First-principles data

Formula & Space group & System & Method & Result \\
\hline
TiGeSi & P2/c & (001) surface, 6.1 Å film & DFT-PBE & D(E) averaged from about 0.2 eV below to about 0.2 eV above E$_{F}$ 0.711 states/eV per atom \\
Ba$_{3}$Al$_{2}$Si$_{2}$ & Immm & - & DFT-r2SCAN & D(E) averaged from about 0.2 eV below to about 0.2 eV above E$_{F}$ 0.410 states/eV per atom \\
SnSi$_{3}$C$_{4}$ & P$\bar{4}$3m & point defect $\mathrm{P_{Sn}}$, 1 of 4 replaced & revPBE & substitution energy -1.17 eV \\
tungsten digermanide(110) & I4/mmm & 11.7 Å thick layer & PET-MAD-S 1.6 (machine-learned potential) & surface formation energy 1.50 J/m2 \\
ScTaRu$_{2}$(110) & Fm$\bar{3}$m & 8.9 Å thick layer & DFT-PBEsol & mean distance to the closest neighbouring atom 2.606 angstrom; film thickness (nucleus to nucleus) 7.178 angstrom; minimum interatomic distance 2.553 angstrom \\
Ga$_{4}$N$_{3}$Cl$_{3}$ & Cm & two-dimensional crystal, 2 layers thick & PBE+D3(BJ) & cleaving energy 0.26 J/m2 \\
AlGaMgO$_{4}$(11$\bar{2}$0) & R3m & 7.9 Å thick layer & DFT-PBEsol & electron affinity χ 3.31 eV \\
rutile SnO2 & P42/mnm & (100) surface, 12.1 Å film & RPBE+D3 & surface formation energy 1.23 J/m2 \\